Within DFT-PBEsol, Li substituting for V in Ta2VO6 (space group P42/mnm) (1 in 4) (remark: not the ground state) is found to have a net μ<sub>spin</sub> per cell of 8 μ_B and a highest spin moment of any atom of 1.868 μ_B.